DFT results

SrCeS3 (Pnma, No. 62) | DFT (r2SCAN) | shortest Ce–S distance: 2.70 angstrom | shortest Sr–S distance: 2.93 angstrom
La2Mg3Ga2 (C2/m, No. 12) | DFT (r2SCAN) | mean net atomic charge of La from Bader analysis: 1.15 e | mean net atomic charge of Mg from Bader analysis: 0.81 e | mean net atomic charge of Ga from Bader analysis: -2.36 e